{"compound": "NbAu2", "space_group": "Fd-3m", "method": "DFT (r2SCAN)", "bulk modulus B_0 [GPa]": 178}
{"compound": "InTlH6", "space_group": "Fm-3m", "method": "SevenNet-0 (machine-learned potential)", "bulk modulus B_0 [GPa]": 51}
{"compound": "PdH2", "space_group": "Fm-3m", "method": "hybrid DFT (HSE06)", "bulk modulus B_0 [GPa]": 167}
{"compound": "FeIr2Ga3", "space_group": "P4/mmm", "system": "fixed FeCo2Ga3 cell", "method": "hybrid DFT (HSE06)", "bulk modulus B_0 [GPa]": 367}
{"compound": "Pb2Hf2ZrO8", "space_group": "C2/m", "method": "MACE-MPA-0 (machine-learned potential)", "bulk modulus B_0 [GPa]": 96}
{"compound": "AgAlGeO4", "space_group": "C2", "method": "MACE-MPA-0 (machine-learned potential)", "bulk modulus B_0 [GPa]": 61}
{"compound": "SrPb2Te3", "space_group": "P-3m1", "system": "fixed SrSn2Te3 cell", "method": "HSE12", "bulk modulus B_0 [GPa]": 48}
{"compound": "Y2CN2O2", "space_group": "P63/mmc", "method": "DFT (PBEsol)", "bulk modulus B_0 [GPa]": 130}